First-principles data

According to GW (G0W0@HSE06), lonsdaleite germanium has a computed band gap of 0.6 eV.
According to r²SCAN, LiTlPu₂O₈ in Cmmm has a computed band gap of 0.8 eV.